First-principles data

Al3As2Sb in I-4m2, -3% biaxial strain in the (001) plane / r²SCAN / ε$_⊥$ (normal to the (001) plane) 2.805 %
ThCr2Si2-type SrCo$_2$Si$_2$, +0.5% biaxial strain in the (001) plane / r²SCAN / ε$_⊥$ (normal to the (001) plane) -0.691 %
LiNi$_2$P$_2$ in I4/mmm, +3% biaxial strain in the (001) plane / r²SCAN / ε$_⊥$ (normal to the (001) plane) -2.127 %
Ti3Zn2Ga in P4/mmm, +0.75% biaxial strain in the (001) plane / r²SCAN / ε$_⊥$ (normal to the (001) plane) -1.002 %
LiBiOSe in P4/nmm, -0.75% biaxial strain in the (001) plane / r²SCAN / ε$_⊥$ (normal to the (001) plane) 0.646 %
CoNiTe$_2$O$_2$ in P4mm, +2.4% biaxial strain in the (001) plane / PBEsol / ε$_⊥$ (normal to the (001) plane) -3.228 %
V8Au in I4/mmm, -1% biaxial strain in the (001) plane / r²SCAN / ε$_⊥$ (normal to the (001) plane) 1.095 %
TlTeS in P1, +2.25% biaxial strain in the (001) plane / r²SCAN / ε$_⊥$ (normal to the (001) plane) -2.280 %
rutile-type ZrO2 in P42/mnm, +2% biaxial strain in the (001) plane / r²SCAN / ε$_⊥$ (normal to the (001) plane) -1.193 %
LiCu$_2$BiS$_4$ in I-42m, -0.75% biaxial strain in the (001) plane / r²SCAN / ε$_⊥$ (normal to the (001) plane) 0.954 %
ordered Sc$_{0.5}$In$_{0.5}$N in P4/nmm, -0.75% biaxial strain in the (001) plane / r²SCAN / ε$_⊥$ (normal to the (001) plane) 0.635 %
ditantalum silicide in I4/mcm, -1.5% biaxial strain in the (001) plane / r²SCAN / ε$_⊥$ (normal to the (001) plane) 1.561 %
MgBeGe$_2$P$_4$ in I-4, -1.2% biaxial strain in the (001) plane / r²SCAN / ε$_⊥$ (normal to the (001) plane) 1.073 %
CsRbCaCl$_4$ in I4mm, +1.2% biaxial strain in the (001) plane / r²SCAN / ε$_⊥$ (normal to the (001) plane) -0.579 %
RbIn$_4$I$_5$ in I4/m, +2.25% biaxial strain in the (001) plane / HSE06 / ε$_⊥$ (normal to the (001) plane) -0.527 %
CdZnSnSe$_4$ in I-4, +1% biaxial strain in the (001) plane / r²SCAN / ε$_⊥$ (normal to the (001) plane) -1.113 %
MoCr7 in I4/mmm, -2% biaxial strain in the (001) plane / r²SCAN / ε$_⊥$ (normal to the (001) plane) 1.284 %
Ba$_2$MnZn$_2$As$_2$O$_2$ in I4/mmm, -0.5% biaxial strain in the (001) plane / r²SCAN / ε$_⊥$ (normal to the (001) plane) 0.479 %
ordered In$_{0.5}$Al$_{0.5}$Sb in P-4m2, +0.8% biaxial strain in the (001) plane / HSE06 / ε$_⊥$ (normal to the (001) plane) -0.796 %
HfTaIn$_4$ in P4/mmm, -2% biaxial strain in the (001) plane / r²SCAN / ε$_⊥$ (normal to the (001) plane) 0.975 %
MgCdS2 in P-4m2, -2.4% biaxial strain in the (001) plane / r²SCAN / ε$_⊥$ (normal to the (001) plane) 3.425 %
ordered Ta$_{0.5}$Nb$_{0.5}$W$_{0.5}$Mo$_{0.5}$ in I4/mmm, -1.5% biaxial strain in the (001) plane / r²SCAN / ε$_⊥$ (normal to the (001) plane) 1.417 %
Ti4Ni4In2BiSb in I-4, -1% biaxial strain in the (001) plane / HSE06 / ε$_⊥$ (normal to the (001) plane) 0.767 %
K$_2$Ca$_2$BiAs in P4mm, +1.5% biaxial strain in the (001) plane / r²SCAN / ε$_⊥$ (normal to the (001) plane) -1.304 %